| Compound | Functional | Shortest interatomic distance across the interface [Å] | Interface dipole barrier [eV] |
|---|---|---|---|
| B2 HoRh(100)/zinc-blende AlSb(110) interface | r2SCAN+rVV10 | 2.38 | -0.431 |
| CuAl2-type FeSn2(100)/hexagonal GaN(10-10) interface | r2SCAN+rVV10 | 1.95 | -0.503 |
| monoclinic MoO2(010)/TiO2(100) [P42/mnm] interface | r2SCAN+rVV10 | 1.79 | 0.551 |
| hexagonal Ru(10-10)/tetragonal BaO2(001) interface | r2SCAN+rVV10 | 1.95 | 0.0419 |